DFT results

HISS gives the point defect La$_{\mathrm{Hf}}$ in monoclinic HfO$_{2}$ (No. 14) (spin magnetic moments of 2 and 1 μB in charge states +1 and 0, respectively) (remark: the same atoms are lower as another defect) an offset ΔQ of the potential energy curve minima for charge states +1 and 0 of 2.95 amu^½ Å and a peak atomic displacement for the +1/0 charge-state pair of 0.28 angstrom.